DFT results

[r²SCAN] Ce3Mg2Pt3Ga [Amm2]: mean Bader charge (Ce) = 1.41 e, mean Bader charge (Mg) = 1.42 e, mean Bader charge (Pt) = -2.33 e, mean Bader charge (Ga) = -0.10 e
[r²SCAN] cubic strontium nitride fluoride [Fd-3m]: mean Bader charge (Sr) = 1.45 e, mean Bader charge (N) = -1.99 e, mean Bader charge (F) = -0.91 e
[r²SCAN] CrRh5Ga4 [Pmmm]: mean Bader charge (Cr) = 0.89 e, mean Bader charge (Rh) = -0.71 e, mean Bader charge (Ga) = 0.67 e
[r²SCAN] Tl2NiPd3Se6 [P-3m1]: mean Bader charge (Tl) = 0.56 e, mean Bader charge (Ni) = 0.55 e, mean Bader charge (Pd) = 0.12 e, mean Bader charge (Se) = -0.34 e
[r²SCAN] Ca3RhIn3Ge2 [P-62m]: mean Bader charge (Ca) = 1.36 e, mean Bader charge (Rh) = -1.28 e, mean Bader charge (In) = 0.00 e, mean Bader charge (Ge) = -1.41 e
[r²SCAN] trigonal Y2Rh3PtIn2 [P3m1]: mean Bader charge (Y) = 1.74 e, mean Bader charge (Rh) = -0.99 e, mean Bader charge (Pt) = -1.34 e, mean Bader charge (In) = 0.41 e
[r²SCAN] tetragonal CaPd4As2 [P42/mnm]: mean Bader charge (Ca) = 1.45 e, mean Bader charge (Pd) = -0.23 e, mean Bader charge (As) = -0.27 e
[r²SCAN] trigonal PdTiTeO6 [P-31c]: mean Bader charge (Pd) = 1.24 e, mean Bader charge (Ti) = 2.35 e, mean Bader charge (Te) = 3.42 e, mean Bader charge (O) = -1.17 e
[r2SCAN+U] Ni(NO3)3 [Ima2]: mean Bader charge (Ni) = 1.50 e, mean Bader charge (N) = 0.93 e, mean Bader charge (O) = -0.48 e
[r²SCAN] Sr2AgIn [P21/m]: mean Bader charge (Sr) = 1.30 e, mean Bader charge (Ag) = -1.21 e, mean Bader charge (In) = -1.39 e
[r²SCAN] monoclinic Mg3AgBi [P21/m]: mean Bader charge (Mg) = 1.42 e, mean Bader charge (Ag) = -1.94 e, mean Bader charge (Bi) = -2.33 e
[r²SCAN] orthorhombic CaCTeO5 [Pbca]: mean Bader charge (Ca) = 1.67 e, mean Bader charge (C) = 2.36 e, mean Bader charge (Te) = 2.41 e, mean Bader charge (O) = -1.29 e